Simulation summary

r²SCAN gives ZrAsS (space group P4/nmm) a mass density of 5.96 g/cm^3, an energy relative to competing phases of 133 meV per atom and a DOS(EF) of 0.41 per eV per atom.
r²SCAN+rVV10 gives scheelite-type thorium germanate a formation enthalpy of -3.08 eV per atom.
PBEsol predicts that L21 LaAg₂In (compare: mixture) has a band gap calculated with the PBEsol functional of 0.00 eV.
PBEsol predicts that LiTaO2 (space group R3m) has a calculated E_gap of 1.88 eV.
r²SCAN predicts that Zr₉Pt₁₁ (space group I4/m) has a total magnetic moment per atom of 0.00 μB/atom.
an independent-particle absorption spectrum (r²SCAN+rVV10, shifted to HSE06's gap) gives CaSnSiS4 (space group P21) an optical anisotropy Δn (589 nm) of 0.052, a refractive index at 589 nm of 2.79 and a calculated absorption onset offset E_onset − Eg of 0.13 eV.
r²SCAN+U gives Na2MnI2Br2 (space group Cmmm) a total magnetic moment per atom of 0.00 μB/atom.
r²SCAN predicts that CsAsF₄ (cesium tetrafluoroarsenate(III)) (space group Cc) has a mass density of 3.92 g/cm^3, an energy relative to competing phases of 9 meV per atom and a cohesive energy per atom of 3.75 eV per atom.
r²SCAN predicts that ThIr₂Al (space group R3̄m) has a mean atomic volume of 18.1 A^3/atom.
r²SCAN predicts that K₃MoO₃F₃ (space group R3) has a hydrostatic piezoelectric coefficient dh of 10.8 pC/N, a lowest eigenvalue of the piezoelectric strain tensor d_3jk (field along polar axis 3) of -4.1 pC/N, a largest shear component of the piezoelectric tensor dij of 19.7 pC/N and a highest piezoelectric coupling k² for thickness-shear vibration of 7.3 %.
r²SCAN gives NaF (sodium fluoride) (space group P4₂/mcm) an ε∞ of 1.73. As measured, NaF (phase not stated) has an electronic permittivity of 1.74 (squared refractive index extrapolated from visible to infinite wavelength).
HSE06 predicts that LiBaI3 (space group Pm-3m) has a calculated E_gap of 3.45 eV.